DFT results

| formula | system | theory | remark | result |
|---|---|---|---|---|
| the gas-phase reaction Fe(CO)4(NCMe) → Fe(CO)3(NCMe) + CO | NCMe: acetonitrile | a collision-limit estimate on r2SCAN-D4//PBE0-D3(BJ) | not checked against measurements; a ground state's spin is unsure | log₁₀ of the upper-bound high-pressure-limit rate coefficient in s⁻¹ at 200 °C 4.6; log₁₀ of the upper-bound high-pressure-limit rate coefficient in s⁻¹ at 300 °C 7.3; log₁₀ of the upper-bound high-pressure-limit rate coefficient in s⁻¹ at 400 °C 9.1 |
| the gas-phase reaction Ti(NCO)4 → Ti(NCO)3 + NCO | - | a collision-limit estimate on ωB97M-V//PBE0-D3(BJ) | not checked against measurements; unsure, as CCSD(T) disagrees | log₁₀ of the upper-bound high-pressure-limit rate coefficient in s⁻¹ at 200 °C -22.2; log₁₀ of the upper-bound high-pressure-limit rate coefficient in s⁻¹ at 300 °C -14.9; log₁₀ of the upper-bound high-pressure-limit rate coefficient in s⁻¹ at 400 °C -9.8 |
| gas-phase reaction Rh(thd)3 → Rh(thd)2 + thd | thd: 2,2,6,6-tetramethyl-3,5-heptanedionato | a collision-limit estimate on ωB97M-V//PBE0-D3(BJ) | not checked against measurements | log₁₀ of the upper-bound high-pressure-limit rate coefficient in s⁻¹ at 200 °C -10.6; log₁₀ of the upper-bound high-pressure-limit rate coefficient in s⁻¹ at 300 °C -4.7; log₁₀ of the upper-bound high-pressure-limit rate coefficient in s⁻¹ at 400 °C -0.5 |
| the gas-phase reaction GeCl3(NH2) → GeCl3 + NH2 | - | a collision-limit estimate on r2SCAN-D4//PBE0-D3(BJ) | not checked against measurements | log₁₀ of the upper-bound high-pressure-limit rate coefficient in s⁻¹ at 200 °C -17.5; log₁₀ of the upper-bound high-pressure-limit rate coefficient in s⁻¹ at 300 °C -11.3; log₁₀ of the upper-bound high-pressure-limit rate coefficient in s⁻¹ at 400 °C -7.0 |
| gas-phase reaction ScCl3(SMe2) → ScCl3 + Me2S | - | a collision-limit estimate on ωB97M-V//PBE0-D3(BJ) | not checked against measurements | log₁₀ of the upper-bound high-pressure-limit rate coefficient in s⁻¹ at 200 °C 3.8; log₁₀ of the upper-bound high-pressure-limit rate coefficient in s⁻¹ at 300 °C 6.2; log₁₀ of the upper-bound high-pressure-limit rate coefficient in s⁻¹ at 400 °C 8.0 |
| gas-phase reaction Fe(Me-amd)3 → Fe(Me-amd)2 + Me-amd | Me-amd: N,N'-dimethylacetamidinato | a collision-limit estimate on r2SCAN-D4//PBE0-D3(BJ) | not checked against measurements; a ground state's spin is unsure | log₁₀ of the upper-bound high-pressure-limit rate coefficient in s⁻¹ at 200 °C -3.7; log₁₀ of the upper-bound high-pressure-limit rate coefficient in s⁻¹ at 300 °C 0.5; log₁₀ of the upper-bound high-pressure-limit rate coefficient in s⁻¹ at 400 °C 3.4 |
| the gas-phase reaction SnCl(NMe2)3 → Sn(NMe2)3 + Cl | - | a collision-limit estimate on ωB97M-V//PBE0-D3(BJ) | not checked against measurements | log₁₀ of the upper-bound high-pressure-limit rate coefficient in s⁻¹ at 200 °C -24.7; log₁₀ of the upper-bound high-pressure-limit rate coefficient in s⁻¹ at 300 °C -17.4; log₁₀ of the upper-bound high-pressure-limit rate coefficient in s⁻¹ at 400 °C -12.2 |
| the gas-phase reaction GaH3(C2H4) → GaH3 + C2H4 | - | a collision-limit estimate on ωB97M(2)//PBE0-D3(BJ) | not checked against measurements; a ligand is only loosely held | log₁₀ of the upper-bound high-pressure-limit rate coefficient in s⁻¹ at 200 °C 12.2; log₁₀ of the upper-bound high-pressure-limit rate coefficient in s⁻¹ at 300 °C 12.8 |
| gas-phase reaction MoCl5I → MoCl5 + I | - | a collision-limit estimate on ωB97M(2)//PBE0-D3(BJ) | not checked against measurements; at the collision or kT/h limit | log₁₀ of the upper-bound high-pressure-limit rate coefficient in s⁻¹ at 200 °C 13.0 |
| the gas-phase reaction Zn(NHtBu)2 → Zn(NHtBu) + NHtBu | - | a collision-limit estimate on PBE0-D3(BJ) | not checked against measurements | log₁₀ of the upper-bound high-pressure-limit rate coefficient in s⁻¹ at 200 °C -14.5; log₁₀ of the upper-bound high-pressure-limit rate coefficient in s⁻¹ at 300 °C -8.4; log₁₀ of the upper-bound high-pressure-limit rate coefficient in s⁻¹ at 400 °C -4.1 |
| gas-phase reaction SeH(NEtMe) → SeH + NEtMe | - | a collision-limit estimate on ωB97M-V//PBE0-D3(BJ) | not checked against measurements | log₁₀ of the upper-bound high-pressure-limit rate coefficient in s⁻¹ at 200 °C -3.2; log₁₀ of the upper-bound high-pressure-limit rate coefficient in s⁻¹ at 300 °C 0.5; log₁₀ of the upper-bound high-pressure-limit rate coefficient in s⁻¹ at 400 °C 3.0 |
| gas-phase reaction CoCp(CO)(N2) → CoCp(CO) + N2 | - | a collision-limit estimate on r2SCAN-D4//PBE0-D3(BJ) | not checked against measurements; a ground state's spin is unsure | log₁₀ of the upper-bound high-pressure-limit rate coefficient in s⁻¹ at 200 °C 9.7; log₁₀ of the upper-bound high-pressure-limit rate coefficient in s⁻¹ at 300 °C 11.1; log₁₀ of the upper-bound high-pressure-limit rate coefficient in s⁻¹ at 400 °C 12.2 |
| the gas-phase reaction [BH2F]2 → 2 BH2F | - | a collision-limit estimate on PBE0-D3(BJ) | not checked against measurements | log₁₀ of the upper-bound high-pressure-limit rate coefficient in s⁻¹ at 200 °C 9.0; log₁₀ of the upper-bound high-pressure-limit rate coefficient in s⁻¹ at 300 °C 10.6; log₁₀ of the upper-bound high-pressure-limit rate coefficient in s⁻¹ at 400 °C 11.7 |
| gas-phase reaction GeMe3(nBu) → GeMe3 + nBu | - | a collision-limit estimate on r2SCAN-D4//PBE0-D3(BJ) | not checked against measurements | log₁₀ of the upper-bound high-pressure-limit rate coefficient in s⁻¹ at 200 °C -12.5; log₁₀ of the upper-bound high-pressure-limit rate coefficient in s⁻¹ at 300 °C -6.8; log₁₀ of the upper-bound high-pressure-limit rate coefficient in s⁻¹ at 400 °C -2.8 |
| the gas-phase reaction ZrCl2(OH)2 → ZrCl(OH)2 + Cl | - | a collision-limit estimate on r2SCAN-D4//PBE0-D3(BJ) | not checked against measurements | log₁₀ of the upper-bound high-pressure-limit rate coefficient in s⁻¹ at 200 °C -37.7; log₁₀ of the upper-bound high-pressure-limit rate coefficient in s⁻¹ at 300 °C -28.3; log₁₀ of the upper-bound high-pressure-limit rate coefficient in s⁻¹ at 400 °C -21.6 |
| gas-phase reaction BCl2(NMe2) → BCl2 + NMe2 | - | a collision-limit estimate on ωB97M(2)//PBE0-D3(BJ) | not checked against measurements | log₁₀ of the upper-bound high-pressure-limit rate coefficient in s⁻¹ at 200 °C -38.6; log₁₀ of the upper-bound high-pressure-limit rate coefficient in s⁻¹ at 300 °C -28.4; log₁₀ of the upper-bound high-pressure-limit rate coefficient in s⁻¹ at 400 °C -21.3 |